Computed values

a mean-field microkinetic model on RPBE//rev-vdW-DF2 (worse than guessing on published processes) predicts that thermal ALD of Rh on Rh(211) from Rh(C2H4)2Cp, then O2 (doses: 10 Pa for 2 s then 100 Pa for 10 s, with 5 s purges) (remark: this model missed its lab check; every site acts as a step edge in the model; the precursor already loosens a ligand as it lands; the model has no sink for the precursor's carbon, so any that stays limits growth; saturation is unsure, as dense layers rebuild the surface; no growth of Rh, with solid C favoured; that may be false, as this functional puts deposition too far uphill) has a net growth per cycle (GPC) of Rh at 100 °C of 0.00 atoms/nm².